Simulation summary

Crystal, Case, Method, Remark, Domain wall energy per unit area [mJ/m²], "Mean E_b for domain wall motion by one step, wall kept flat [mJ/m²]"
180° domain boundary on (10-10) in wurtzite Al₀.₈₃₃Lu₀.₁₆₇N, "the zigzag inversion boundary IDB*, one random arrangement of 216 sites", HSE06 on r2SCAN+rVV10 geometries, not checked against measurements, 195, 489